Simulation summary

- Hf16Ni31InAl16 (P-4m2): a learned potential, on a structure that the potential relaxed and DFT didn't mean atomic volume of the structure optimised with a machine-learned potential and not with DFT 14.05 A^3/atom, energy of formation ΔE_f from a machine-learned interatomic potential at the geometry optimized with that potential rather than DFT -0.605 eV per atom, energy relative to competing phases from a machine-learning potential, on a geometry optimized with the potential but not with DFT 39 meV/atom
- orthorhombic yttrium scandate (YScO3) (Pnma, no. 62): r2SCAN elongation of the Wulff polyhedron 1.04, ECS flatness 1.04, percentage of total facet area from the dominant form in the equilibrium morphology 63 %, weighted surface energy of the Wulff shape 1.40 J m-2, nanoparticle formation energy (size 5 nm) -3.714 eV per atom, Wulff shape sphericity Ψ 0.93
- chalcopyrite zinc silicon arsenide (I-42d, no. 122): HSE06+D3 net magnetic moment μ 0.00 μ_B/atom
- hexagonal CsY6Ni3Si3Cl6 (P-62m, no. 189): r2SCAN+rVV10 weighted surface energy of the Wulff shape 0.45 J m-2, percentage of total facet area from the dominant form in the equilibrium morphology 64 %, ECS flatness 3.97, elongation of the Wulff polyhedron 1, Wulff shape sphericity Ψ 0.68, nanoparticle formation energy (size 5 nm) -1.568 eV per atom